{"formula": "Ag₂InSn", "sg": "P4/mmm", "xc": "PBEsol", "remark": "doubtful", "density of states N(E) averaged over approximately EF ± 0.4 eV [states/eV per atom]": 0.330}
{"formula": "NiAs-type SnCu", "xc": "r2SCAN", "density of states N(E) averaged over approximately EF ± 0.4 eV [states/eV per atom]": 0.281}